Calculated properties

the gas-phase dissociation InMe3(NHMe2) → InMe2(NHMe2) + CH3 by CCSD(T)//ωB97X-D3(BJ) (remark: not checked against measurements) -> BDE(0 K) 2.86 eV
alpha-Al$_{2}$O$_{3}$, C–Mg defect pair (C$_{Al}$–Mg$_{Al}$), charge +1, spin 1/2, about C1 symmetry, nucleus: Al with 6 O at 1.86 to 1.96 Å, 1.91 Å from the atom with the most spin by PBEsol on HSE06 geometries (remark: the isotropic part lacks core polarization) -> isotropic component of the aluminum-27 hyperfine interaction -15.2 MHz, ²⁷Al dipolar hyperfine coupling b (A$_{∥}$ = a$_{iso}$ + 2b) 0.66 MHz
wurtzite GaN (space group P63mc), As on N's site next to As on N's site, charge +1, spin 1/2, about Cs symmetry, nucleus: Ga with 3 N at 1.92 Å and 1 As at 2.34 Å, 2.34 Å from the atom with the most spin, mean of 2 alike by r2SCAN on HSE06 geometries (remark: the isotropic part lacks core polarization; in a test radical the isotropic part was over 25% off the all-electron value) -> isotropic hf interaction constant a of ⁶⁹Ga 101 MHz, dipolar hyperfine coupling T(⁶⁹Ga) (A∥ = A$_{iso}$ + 2T) 25.9 MHz
hexagonal La$_{2}$O$_{3}$, Si–Zr defect pair (Si$_{La}$–Zr$_{La}$), charge +1, spin 1/2, about Cs symmetry, nucleus: Si with 4 O at 1.64 to 1.70 Å, 1 Zr at 3.09 Å and 2 La at 3.23 Å, part of the defect, 3.09 Å from the atom with the most spin by r2SCAN on HSE06 geometries (remark: this charge is never the stable one) -> Voronoi atomic spin population ρ 0.008 electrons
beta-Ga$_{2}$O$_{3}$, C–Ti defect pair (C$_{O}$–Ti$_{Ga}$), charge 0, spin 1/2, on the Ga site with 6 O at a mean 2.00 Å and the O site with 3 Ga at a mean 1.87 Å, about Cs symmetry, nucleus: O with 3 Ga at 1.84 to 1.95 Å, 2.68 Å from the atom with the most spin by DD-PBE0 on HSE06 geometries (remark: this charge is never the stable one) -> isotropic ¹⁷O HFCC -27.0 MHz, ¹⁷O dipolar hyperfine coupling T (A∥ = a$_{iso}$ + 2T) -7.43 MHz, ¹⁷O quadrupolar coupling constant C$_{Q}$ 6.08 MHz, Voronoi atomic spin population ρ 0.048 electrons
α-cristobalite SiO$_{2}$(101) surface with 4.9 single silanol groups/nm², reaction O-H* + Si2Cl6 + NMe3 → O-Si(SiCl3)Cl2* + NMe3·HCl (first ligand exchange; SiCl3 = trichlorosilyl), calculated in a cell of 1.63 square nanometers by HSE06-D3(BJ)//r2SCAN+rVV10 (remark: not checked against measurements; other bonds change too) -> reaction energy from separated reactants to separated products -1.42 eV, reaction energy from isolated reactants to adsorbed products (before desorption) -2.85 eV, E$_{des}$ of the gas-phase product 1.43 eV
Si nitride Si-N bond cleavage by HF$_{2}$⁻ (SiF$_{3}$-NHSiF$_{3}$ cluster, aqueous phase), explicit solvation by 3 further H2O, 1 mol dm⁻³ etchant, by an associative mechanism by ωB97M-V/C-PCM//B3LYP-D4 (remark: this method missed its lab check) -> ΔG of the reactant complex vs. separated reactants (25 °C) 20.6 kJ mol⁻¹, ΔG‡(TS1) vs. separated reactants (Si–O formation, 25 °C) 22.8 kJ mol⁻¹, ΔG(INT1, adduct) at 25 °C relative to separated reactants -20.5 kJ mol⁻¹, free energy of intermediate 2 (an adduct) with respect to the isolated reactants at 25 °C -26.8 kJ mol⁻¹, ΔG‡(TS3) relative to separated reactants (Si–F formation + 2 H transfers, 25 °C) 11.4 kJ mol⁻¹, G$_{rel}$ of the 3rd intermediate (adduct, T = 25 °C, zero at isolated reactants) -22.8 kJ mol⁻¹
an N dangling bond (backed by two Al and one Ga) near the interface of Si3N4 on the polar faces of Al0.25Ga0.75N, 0.8 Å into the Al0.25Ga0.75N from interface 2, the N face, (000-1), of Al0.25Ga0.75N against Si3N4, total charge 0, reaction: N-H → bare N + H on a nearby anion by r²SCAN (remark: one path at one site in one model; not checked against measurements) -> E$_{TS}$ − E$_{IS}$ 0.81 eV, barrier height for the reverse reaction 0.75 eV, reaction energy ΔE$_{r}$ (E$_{FS}$ − E$_{IS}$) 0.06 eV
InGaZnO4 (R3m) with W on 6.25% of the Zn sites (7.7×10²⁰ cm⁻³), crystal with Ga and Zn in separate layers, periodic array of neutral dopants, at the undoped r2SCAN lattice, site symmetry 3m, no spin-orbit coupling by LAK on r2SCAN geometries (remark: not checked against measurements) -> electron–dopant coupling strength (RMS matrix element × cell volume, Δk = 0.60 Å⁻¹, 1.09 eV from the CB edge) 22 eV Å³
bare monoclinic HfO2(-111), C atom (bonded to O and W, and to O of the surface) of intact adsorbed W(CO)6, coverage 0.76 per nm² by r2SCAN on r2SCAN+rVV10 geometries (remark: less sure, as electrons probably drifted into a level that the hole pulls down) -> Q$_{Bader}$ of C (final state, incl. core-hole charge) 0.37 e, adsorbate Bader electron gain in the core-hole state (overstates charge transfer) 0.70
Ga-Zn-O in the amorphous phase (Ga:Zn at. ratio 2:1), Ga atom (bonded to 4 O; 3.08 Å from the defect) at an O vacancy (charge 0; the missing O was bonded to 2 Ga and 1 Zn; nearest metals Zn at 1.5 Å, Ga at 1.6 Å, Ga at 1.8 Å, Ga at 3.1 Å and Ga at 3.3 Å) by HSE06 on r2SCAN geometries (remark: such values missed their lab check; a learned potential made the glass) -> ⁷¹Ga quadrupolar coupling constant C_Q -23.5 MHz
bare TiN(100), reaction WF5* → WF4* + F* (further dissociation; following WF6 → WF5* + F*; the grafted W is bonded to one N of the surface), 1.16 nm² cell by transition-state theory on RPBE//r2SCAN+rVV10 (remark: not checked against measurements; its electronic state is in doubt) -> log10[k(100 °C)/s⁻¹] -4.5, log10[k(200 °C)/s⁻¹] -0.8, log10[k(300 °C)/s⁻¹] 1.6, log10[k(400 °C)/s⁻¹] 3.2